optB88-vdW predicts that Ti₆Hf₂NbIn₃ in Cmmm has a density of states N(E) averaged over approximately EF ± 0.4 eV of 1.276 states/eV per atom. PBEsol gives Lu2InSn3O6 in C2/m (-3% biaxial strain in the (010) plane) a density of states N(E) averaged over approximately EF ± 0.4 eV of 0.132 states/eV per atom and an average in-plane stress (tensile positive) of -7.017 GPa. TM predicts that Y5Zn in P4/mmm has a density of states N(E) averaged over approximately EF ± 0.4 eV of 1.425 states/eV per atom. r2SCAN predicts that Cd₂PdPtH₈ in C2/m has a density of states N(E) averaged over approximately EF ± 0.4 eV of 0.055 states/eV per atom. r2SCAN+rVV10 gives Ti₆W₃Ni₂Pd in Immm a density of states N(E) averaged over approximately EF ± 0.4 eV of 0.582 states/eV per atom and an energy relative to the composition-weighted average of Ti₂WNi and Ti₂WPd in their Fm-3m forms of 1.966 meV per atom. HSE06 gives Ir₆Zn₃AlGa₂ in Immm a density of states N(E) averaged over approximately EF ± 0.4 eV of 0.193 states/eV per atom and an energy relative to the composition-weighted average of Ir₂ZnGa and Ir₂ZnAl in their Fm-3m forms of -1.293 meV per atom. PBEsol predicts that InAl₆Sb₃As₄ in C2/m (at 4 GPa) has a density of states N(E) averaged over approximately EF ± 0.4 eV of 0.346 states/eV per atom. OFR2 predicts that Ni₂PtAg₃Bi₆ in R-3 (-0.5% biaxial strain in the (0001) plane) has a density of states N(E) averaged over approximately EF ± 0.4 eV of 0.396 states/eV per atom.